Compound; Space group; System; Functional; Result; expt.
Mg2ZnSi; -; thin (010)-oriented layer, about 8 Å thick, orientation given in the ordered crystal's axes, with aluminum in place of the outermost magnesium; BEEF-vdW; work function 4.33 eV; -
1T-PtS2; -; Ca on the Pt site (Ca_Pt), sublattice concentration 1/9; LDA (VWN); "calculated largest spacing between adjacent energy levels near the Fermi level 0.239 eV; calculated HOMO-LUMO energy gap ΔE_HL 0.000 eV"; undoped PtS2 (P-3m1): band gap = 0.95 eV
inverse trirutile Cr2TeO6(001); -; slab thickness = 4.6 Å; HSE03; maximum local spin moment 2.505 Bohr magnetons; -
MgZn5S5Te; P3m1; neutral antisite S on the Te sublattice (S_Te), 48-atom supercell, referenced to the pure elements; DFT (PBEsol); E_f -1.33 eV; -